DFT results

formula	space group	functional	remark	energy of mixing from NbPt2 and NbNi2 in the Immm structure [meV/atom]
NbNiPt	No. 15	RPA@r2SCAN	doubtful: it includes the strain energy of another functional's geometry	-28.21